formula, symmetry, system, measured, theory, result
monoclinic Pd₄GeSi₃, Pm, +3.6% (001) biaxial strain, -, PBE, "density of states within about 0.2 eV of the Fermi level 0.237 states/eV per atom; energy relative to the unstrained cell 22.40 meV/atom; mean in-plane stress, positive in tension 6.130 GPa"
niccolite (NiAs), -, at 5 GPa, -, PBE, lowest optical phonon at the zone centre (negative if imaginary) 118.8 cm⁻¹
orthorhombic GeSiO₄, Cmmm, -, -, GW (G0W0@PBEsol), calculated band gap 5.7 eV
rock salt YSb, -, -, "a = 6.165 Å (NaCl type), density = 5.97 g/cm³ (cubic)", PBEsol, lattice constant a 6.118 Å; density 6.110 g/cm³; mean distance to the nearest neighbour 3.059 Å; shortest distance from Y to its first shell of neighbours 3.059 Å; longest distance from Y to its first shell of neighbours 3.059 Å